[DFT (PBEsol)] La4As2TeS (Imma), (110) facet, film thickness 15.3 Å: calculated bandgap energy = 0.0 eV
[HSE06 hybrid DFT] La8P4S3 (C2/m): calculated bandgap energy = 0.0 eV
[DFT-LDA] In2AlP2As (P1): calculated bandgap energy = 0.9 eV
[DFT (PBEsol)] LaNi4Ge2 (I4/mcm), (101) facet, film thickness 13.1 Å: calculated bandgap energy = 0.0 eV